Simulation summary

Calculations on ZrHg (space group P4/mmm) with r2SCAN yield a ρ × λ (worst axis) of 23.5 ×10⁻¹⁶ Ω m².
With r2SCAN, we obtain for SnRh4Ca2Ge3 (space group P-4m2) a ρ × λ (worst axis) of 48.8 ×10⁻¹⁶ Ω m².
Calculations on In3AuBa2 (space group Cm) with r2SCAN yield a ρ × λ (worst axis) of 38.8 ×10⁻¹⁶ Ω m² and a degree of spin polarization of the current of 8 %.
Calculations on Mg3Ir5B2 (space group P4/mbm) with r2SCAN yield a ρ × λ (worst axis) of 25.1 ×10⁻¹⁶ Ω m².
With r2SCAN, we obtain for Zn2Ni5V (space group I4/mmm) a ρ × λ (worst axis) of 23.3 ×10⁻¹⁶ Ω m².
Calculations on Sr2Ni4GeP3 (space group P-4m2) with r2SCAN yield a ρ × λ (worst axis) of 21.6 ×10⁻¹⁶ Ω m².
With r2SCAN, we obtain for Y8SiP3Se4 (space group R-3m) a ρ × λ (worst axis) of 25.5 ×10⁻¹⁶ Ω m².
With r2SCAN, we obtain for La8CoRh2Au (space group P2/m) a ρ × λ (worst axis) of 46.5 ×10⁻¹⁶ Ω m².
With r2SCAN, we obtain for Mg2ZrZn4 (space group Immm) a ρ × λ (worst axis) of 20.1 ×10⁻¹⁶ Ω m².
With r2SCAN, we obtain for Ga2Pd6Mn (space group C2/m) a ρ × λ (worst axis) of 15.7 ×10⁻¹⁶ Ω m².
With r2SCAN, we obtain for Cu3ZnSi (space group R-3m) a ρ × λ (worst axis) of 18.5 ×10⁻¹⁶ Ω m².
With r2SCAN, we obtain for RuCr3Nb4 (space group Pmmm) a ρ × λ (worst axis) of 12.8 ×10⁻¹⁶ Ω m² and a degree of spin polarization of the current of -5 %.